First-principles data

Crystal  Symmetry  Case  Method  Remark  Total magnetization of the cell [Bohr magnetons]  Highest spin magnetic moment among all atomic sites [Bohr magnetons]
PbCdZn<sub>2</sub>Se<sub>4</sub>  #82  Ag<sub>Pb</sub>, 1 in 4  r2SCAN meta-GGA  doubtful: the moment doesn't fit the electron count, so bands are partly filled on this k-mesh  0.759  0.073